Calculated properties

Crystal, Symmetry, Case, Method, Third- to second-order force ratio F3/F2 in percent at classical thermal displacements, 4ph percentage of the scattering rate of heat-carrying modes, Wave-like tunneling share of κL in percent
Na2PtC2, #164, at 600 K, r2SCAN, 24, 30, 7